First-principles data

compound; space group; functional; remark; result
RuAl; P42/mmc, No. 131; WC; -; density of states within about 0.2 eV of the Fermi level 1.079 states/eV per atom
CdGe2Br6; C2/m, No. 12; rVV10; without LO-TO splitting; top optical phonon 178 cm⁻¹